DFT results

* La-substituted wurtzite GaN (33.3% cation-site substitution), stress-free, Ga32La16N48 SQS supercell, one configuration: r2SCAN+rVV10 ECN(Ga) 3.9, mean bond length around Ga 1.981 Å, ECN(La) 4.0, mean bond length around La 2.376 Å, ECN(N) 3.2, mean bond length around N 2.019 Å
* reaction HBr* + O* → OH* + Br* on Si-terminated hexagonal MoSi2(10-11): harmonic transition-state theory on r2SCAN+rVV10//rev-vdW-DF2 (remark: the same calculation in rev-vdW-DF2 missed its lab check on barriers; the surface itself rearranges) log10 of the backward rate constant in site⁻¹ s⁻¹ at 300 °C and unit coverages -0.5
* [Co(NH3)3(H2O)3]2+ cation in aqueous media, octahedral coordination, spin quartet: B3LYP-D4/C-PCM with no outer waters shortest bond length from Co to ammonia 2.138 Å, longest bond length from Co to ammonia 2.152 Å, shortest Co–OH2 bond length 2.178 Å, largest Co–Ow bond distance 2.198 Å
* (100)-oriented HfF4 surface, reaction Hf(acac)* + 3 F* → Hf vacancy + HfF3(acac)(g) at a top Hf atom (originally bonded to 6 F), 1.52 nm² surface cell: ωB97M-V//r2SCAN+rVV10 (remark: not checked against measurements) E_des of the etch product 4.66 eV
* bare Pnma-NiSi(010) (shortest cell edge along b), surface Ni atom (bonded to H and 4 Si, and to Ge of the adsorbate; 0.3 Å above the adsorbate-free surface's top heavy atom) beside intact adsorbed GeH4, adsorbate coverage of 0.89 per nm²: r2SCAN on r2SCAN+rVV10 geometries (remark: the thin slab distorts; the surface is metastable, as it has a lower form; partly dissociated, with a bond stretched by over 18%; at best metastable, as a reacted form is lower) ground-state Bader charge of Ni -0.41 e, q_Bader(Ni) with the core hole (hole charge included) -0.06 e
* adsorbed layer of O atoms on Ru(10-11), surface cell area 0.93 nm²: optB88-vdW//rev-vdW-DF2 mean energy of formation per adsorbate from O2(g) at 1.1 per nm² -3.14 eV, mean energy of formation per adsorbate from O2(g) at 4.3 per nm² -3.06 eV, mean energy of formation per adsorbate from O2(g) at 7.6 per nm² -2.89 eV, mean energy of formation per adsorbate from O2(g) at 9.7 per nm² -2.69 eV, mean energy of formation per adsorbate from O2(g) at 11.9 per nm² -2.48 eV, mean energy of formation per adsorbate from O2(g) at 15.1 per nm² -2.18 eV
* Cu substitutional at the In site of freestanding single-layer InSe: r2SCAN+rVV10 + spin-orbit coupling (remark: such values missed their lab check) (0/-) defect level above the top of the valence band 1.31 eV, (0/-) defect level below the bottom of the conduction band 0.74 eV, defect level ε(0/-1) with respect to the vacuum level -4.93 eV, (-/2-) defect level above the top of the valence band 2.27 eV, (-/2-) defect level below the bottom of the conduction band -0.22 eV, defect level ε(-1/-2) with respect to the vacuum level -3.97 eV
* splitting of the germanium model compound Ge(OH)3-GeH3 at the Ge-Ge bond by the HF2⁻ anion in water, 3 additional explicit waters, etchant concentration 1 mol/L, associative mechanism, alternative to the lowest-energy path located: LC-ωPBE-D3(BJ)/SMD//B3LYP-D4 (remark: this method missed its lab check; ωB97M-V's barriers for Ge and SiGe are far above those from measured etch rates) overall free-energy barrier ΔG‡ (25 °C, largest climb from the reactants or any earlier minimum) 160.5 kJ mol⁻¹
* 4H-SiC [P63mc], Ge–vacancy defect pair (GeSi–VC), 4H polytype, charge +1, spin 1/2, on the hexagonal site of Si and the quasi-cubic site of C, about Cs symmetry, nucleus: Ge with 3 C at 1.95 to 2.01 Å, part of the defect, 3.12 Å from the atom with the most spin: HSE (remark: the isotropic part lacks core polarization) ⁷³Ge isotropic HF parameter a -85.0 MHz, anisotropic ⁷³Ge hyperfine coupling constant b (A∥ = a + 2b) -7.25 MHz
* Sr5Sn3 [I4/mcm], relaxed using the r2SCAN functional: r2SCAN + spin-orbit coupling + Boltzmann transport with a constant relaxation time (remark: the same calculation in r2SCAN missed its lab check on Hall coefficients for a constant mean free path; the structure isn't fully relaxed; its Fermi surface is small, so slight doping could change this greatly; a component's sign depends on the scattering that is assumed) initial slope dρ_H/dB of the ordinary Hall resistivity for B ∥ a at 295 K (negative if electron-like) -518 ×10⁻¹⁰ m³/C, RH (ordinary, B → 0, B ∥ c, T = 295 K, negative if electron-like) -366 ×10⁻¹⁰ m³/C, low-field ordinary Hall constant at 295 K, averaged over field directions (positive if hole-like) -467 ×10⁻¹⁰ m³/C
* the gas-phase reaction InH3 + NH3 → InH2(NH2) + H2: transition-state theory on CCSD(T)//PBE0-D3(BJ) (remark: not checked against measurements; the barrier from the reactants' complex may be much higher) decadic logarithm of the rate per molecule (s⁻¹) at T = 200 °C with 100 Pa of the co-reactant -5.1, decadic logarithm of the rate per molecule (s⁻¹) at T = 300 °C with 100 Pa of the co-reactant -3.6, decadic logarithm of the rate per molecule (s⁻¹) at T = 400 °C with 100 Pa of the co-reactant -2.5
* α-cristobalite SiO2(101) terminated by 4.9 non-geminal single silanol groups per nm², reaction O-Hf(NEtMe)3* + NH2 → O-Hf(NEtMe)2(NMeCHMe)* + NH3 (hydrogen abstraction by a radical; following O-H* + Hf(NEtMe)4 → O-Hf(NEtMe)3* + HNEtMe; the grafted Hf is bonded to one O and one OH of the surface), 1.63 nm² surface cell: rev-vdW-DF2//r2SCAN+rVV10 (remark: not checked against measurements) precursor-state adsorption energy before reaction (negative = bound) -0.22 eV, reaction energy from separated reactants to separated products -1.02 eV, ΔE_rxn from the separated reactants to the adsorbed products, prior to desorption -1.14 eV, desorption energy of the gaseous product 0.12 eV
* a-In–Ga–Zn–O with cation ratio In:Ga:Zn = 1:1:4, O atom (bonded to 4 Zn; 2.66 Å from the defect) at an O vacancy holding one H (charge -1; as H on metal; the missing O was bonded to 4 Zn; nearest metals Zn at 1.9 Å, Zn at 2.1 Å, Zn at 2.1 Å, Zn at 2.8 Å and Zn at 3.0 Å): LAK on r2SCAN geometries (remark: such values missed their lab check; a learned potential made the glass; it may ionize in a larger cell; metals trap two of the electrons, and in HSE06 such forms are almost never as stable as charge +1) ¹⁷O QCC (C_Q) -3.54 MHz
* 1T-HfS2 [P-3m1], interstitial Ta: HSE (remark: a lower state may be missing; this method missed its lab check) highest stable defect charge state 5 e, lowest stable charge state 0.00 e
* m-ZrO2, Zr self-interstitial (Zr(i)), charge -1, spin 1/2, about C1 symmetry, nucleus: Zr with 7 O at 2.04 to 2.34 Å, 4.19 Å from the atom with the most spin: HSE (remark: hardly checked against measurements for such a metal; much of the isotropic part may be the PAW potential's error; the isotropic part is numerically unsure by about 3 MHz; the orbital term is left out, and may be large; the isotropic part lacks core polarization) a_iso(⁹¹Zr) -9.51 MHz
* gas-phase dissociative ionization e⁻ + Si(tBu)Cl3 → Si(tBu)Cl2 + Cl⁺ + 2 e⁻: r2SCAN-D4//ωB97X-D3(BJ) (remark: not checked against measurements) thermochemical onset at 0 K 17.70 eV
* amorphous Ga-Zn-O with Ga:Zn = 1:1, O atom (bonded to 2 Ga and 2 Zn; 3.28 Å from the defect) at interstitial H (charge -1; as a hydroxyl; nearest metals Ga at 2.4 Å, Ga at 2.5 Å, Zn at 2.5 Å, Ga at 2.7 Å and Ga at 2.9 Å): HSE06 on r2SCAN geometries (remark: such values missed their lab check; a learned potential made the glass; metals trap two of the electrons, and in HSE06 such forms are almost never as stable as charge +1; includes a lasting rearrangement of the glass) ¹⁷O QCC (C_Q) 4.74 MHz
* isolated neutral Kr–Hg diatomic system, lowest electronic state found, relative to the separated-atom limit: scalar-relativistic MP2 (remark: not checked against measurements) interaction potential at an internuclear distance of 1.8 Å 11.62 eV, interaction potential at an internuclear distance of 2 Å 6.045 eV, interaction potential at an internuclear distance of 2.2 Å 3.226 eV, interaction potential at an internuclear distance of 2.4 Å 1.726 eV, interaction potential at an internuclear distance of 2.6 Å 0.905 eV, interaction potential at an internuclear distance of 2.8 Å 0.452 eV
* N diffusion into the Mo(110) surface, θ_N = 1.8 atoms/nm², lowest surface minimum → lowest subsurface minimum ≤ 2.15 Å deep: RPBE on rescaled rev-vdW-DF2 geometries overall activation energy (no ZPE) 2.10 eV
* hydroxylated α-Al2O3(0001) termination with 15.3 μ-OH/nm², F atom (bonded to C; accepting an H bond from O; one of 2 alike) of intact adsorbed CF2, adsorbate coverage of 0.73 per nm²: r2SCAN ΔSCF on r2SCAN+rVV10 geometries (remark: its lab check passed, but had no case like this) F 1s core-level binding energy (CLBE, from the surface's pre-adsorption vacuum level, aligned to one measured peak) 690.62 eV
* bare W(100), one impact of a neutral 25 eV He atom, incident along the normal, on a line that passes 1.18 Å from W at the top and 1.37 Å from W 1.5 Å below the top, slab at 0 K, at the moment of the greatest force on the projectile: PBEsol on r2SCAN geometries (remark: not checked against measurements; one trajectory, not a mean) E_pot relative to the resting slab plus the isolated projectile 19.56 eV
* B-substituted wurtzite GaN (8.33% cation-site substitution), no applied stress, one SQS realization with cell contents Ga44B4N48, uniformly poled (one domain): HSE (remark: not checked against measurements) elastic stiffness C11 388 GPa, elastic stiffness C12 138 GPa, elastic stiffness C13 102 GPa, elastic stiffness C33 416 GPa, elastic stiffness C44 107 GPa
* junction between (0001)-oriented hcp Ru and (111)-oriented fcc Al, listed bottom to top, strain ≤ 2.2%, close-packed rows parallel: GGA-PBEsol (remark: the same calculation in r2SCAN missed its lab check; an idealized interface) work of adhesion between lower Ru and upper Al 5.00 J m⁻²
* amorphous In-Ga-Zn oxide (In:Ga:Zn = 3:1:2), Ga atom (bonded to 4 O; 2.82 Å from the defect) at interstitial H (charge -1; as a hydroxyl; nearest metals Zn at 2.3 Å, Ga at 2.4 Å, Zn at 2.7 Å, In at 2.8 Å and Ga at 2.8 Å): LAK on r2SCAN geometries (remark: such values missed their lab check; a learned potential made the glass; it may ionize in a larger cell; metals trap two of the electrons, and in HSE06 such forms are almost never as stable as charge +1; includes a lasting rearrangement of the glass; the sign means little, as η is near 1) ⁷¹Ga quadrupolar coupling constant C_Q -10.8 MHz